DFT results

formula & symmetry & system & method & remark & net magnetic moment [μB per atom] \\
\hline
TiBrCl$_2$ & P1 & - & rVV10 & - & 0.25 \\
TaFeRh$_2$ intermetallic & P4/mmm & - & DFT-r2SCAN & - & 0.68 \\
Cr$_2$Ti$_3$Si$_2$C$_7$ & R3m & - & HISS & - & 0.29 \\
CuFeC$_5$N$_6$O & I4mm & -1.2% biaxial strain in the (001) plane & DSH & - & 0.07 \\
yttrium molybdenum oxide (Y$_2$MoO$_2$) & I4/mmm & - & WC & not the ground state & 0.77 \\
trigonal As$_2$EuMg$_2$ & P$\bar{3}$m1, No. 164 & under biaxial strain of -0.5% in the (0001) plane & PBEsol+SOC & - & 1.39 \\
rubidium chromium chloride (Rb$_2$CrCl$_4$) & I4/mmm & - & r²SCAN+rVV10 & - & 0.57 \\
V2HfWS8 & Pmm2 & - & r²SCAN+D3(BJ) & - & 0.14 \\
sodium molybdenum chloride (NaMoCl$_6$) & R-3 & - & DFT-PBEsol & - & 0.12 \\
ScNi$_5$ intermetallic & Cmmm & - & vdW-DF-cx & - & 0.16 \\
Mn$_2$Fr$_2$BrCl$_5$ & Amm2 & +2.4% uniaxial strain along [100], other dimensions held & MVS & not the ground state & 1.00 \\
Fe$_3$InAl$_2$ intermetallic & P4/mmm & - & DFT-PBEsol & - & 0.69 \\
In$_2$Co$_6$CN & Fm-3m & - & DFT-r2SCAN & - & 0.70 \\
Rh$_2$Cu$_3$ intermetallic & I4/mmm & at 4 GPa & DFT-PBEsol & doubtful & 0.13 \\
Co$_4$Rh intermetallic & I4/m & +2% biaxial strain in the (001) plane & WC & - & 1.54 \\
Ti$_2$PdAl$_3$ intermetallic & R-3m & - & DFT-PBEsol & - & 0.14 \\